Simulation summary

Task: estimate the HSE06 result for ordered In$_{0.5}$Al$_{0.5}$Sb (space group R3m) (under biaxial strain of +1% in the (0001) plane).
Answer: computed band gap 0.91 eV

Task: estimate the LDA result for BaFeO$_{2}$H (space group P4/mmm) (↑↑↓ spin order).
Answer: mean density of states in a window of roughly ±0.4 eV centred on E$_{F}$ 0.381 states/eV per atom, spin polarization around the Fermi energy -8.88 % and largest local spin magnetic moment μ$_{spin}$ 2.415 μ_B

Q: What does SevenNet-l3i5 (machine-learned potential) give for Hf$_{2}$TiCrN$_{4}$ (space group Pmm2) (under biaxial strain of -0.8% in the (100) plane)?
A: The V/N is 10.6 A^3/atom.

Task: estimate the PBEsol result for In$_{2}$Ga$_{2}$NSb$_{3}$ (space group R$\bar{3}$m).
Answer: formation energy from the elements 0.20 eV/atom